germanium interstitial in amorphous TaB$_2$, relaxed from the largest voids, site-averaged; r2SCAN (remark: this method missed its lab check; a learned potential made the glass; other atoms move most in some hops; single hops understate the barrier to diffusion); lowest single-hop migration barrier 2.44 eV; solution energy at the transition state of the lowest-barrier hop (bulk Ge reference) 4.39 eV
indium interstitial in amorphous TaC, relaxed from the largest voids, site-averaged; PBEsol on r2SCAN geometries (remark: the same calculation in r2SCAN missed its lab check; a learned potential made the glass; the glass settled further at some sites; other atoms move most in some hops; some hops don't start from their lowest state; single hops understate the barrier to diffusion); lowest single-hop migration barrier 1.70 eV; solution energy at the transition state of the lowest-barrier hop (bulk In reference) 2.42 eV
phosphorus interstitial in amorphous Ti$_{42}$Si$_8$N$_{50}$, relaxed from the largest voids, site-averaged; r2SCAN (remark: this method missed its lab check; a learned potential made the glass; other atoms move most in some hops; the glass settled further at some sites; single hops understate the barrier to diffusion); lowest single-hop migration barrier 1.62 eV; solution energy at the transition state of the lowest-barrier hop (bulk P reference) 1.27 eV
gold interstitial in amorphous ZrB$_2$, relaxed from the largest voids, site-averaged; PBEsol on r2SCAN geometries (remark: the same calculation in r2SCAN missed its lab check; a learned potential made the glass; some hops end in hardly any well; single hops understate the barrier to diffusion); lowest single-hop migration barrier 2.30 eV; solution energy at the transition state of the lowest-barrier hop (bulk Au reference) 3.01 eV
lanthanum interstitial in amorphous Mo$_2$C, relaxed from the largest voids, site-averaged; RPBE on r2SCAN geometries (remark: the same calculation in r2SCAN missed its lab check; a learned potential made the glass; a lower path may be missing; single hops understate the barrier to diffusion); lowest single-hop migration barrier 2.51 eV; solution energy at the transition state of the lowest-barrier hop (bulk La reference) 4.14 eV
an extra Bi atom in amorphous Ta50C25N25, relaxed from the largest voids, mean over sites; RPBE on r2SCAN geometries (remark: the same calculation in r2SCAN missed its lab check; a learned potential made the glass; other atoms move most in some hops; single hops understate the barrier to diffusion); lowest single-hop migration barrier 3.33 eV
an extra V atom in amorphous W50Si20N30, relaxed from the largest voids, mean over sites; RPBE on r2SCAN geometries (remark: the same calculation in r2SCAN missed its lab check; a learned potential made the glass; the glass settled further at some sites; single hops understate the barrier to diffusion); lowest single-hop migration barrier 1.48 eV; solution energy at the transition state of the lowest-barrier hop (bulk V reference) 0.77 eV
V atom inserted into amorphous Ru$_{70}$Ta$_{30}$, relaxed from the largest voids, site-averaged; PBEsol on r2SCAN geometries (remark: the same calculation in r2SCAN missed its lab check; a learned potential made the glass; some hops end in hardly any well; single hops understate the barrier to diffusion); lowest single-hop migration barrier 1.63 eV
boron interstitial in amorphous Ti$_{38}$B$_{25}$N$_{37}$, relaxed from the largest voids, site-averaged; r2SCAN (remark: this method missed its lab check; a learned potential made the glass; single hops understate the barrier to diffusion); lowest single-hop migration barrier 1.09 eV; solution energy at the transition state of the lowest-barrier hop (bulk B reference) 1.46 eV